First-principles data

crystal & system & method & remark & energy relative to AbCaB CaBcA stacking [meV per unit cell] & interlayer distance between facing atomic planes [Å] \\
\hline
a parallel bilayer of Sb2Te3 in AbCaB BcAbC stacking & sites lettered from the bottom, anions in capitals & r2SCAN+rVV10 & not checked against measurements & 134.83 & 3.963 \\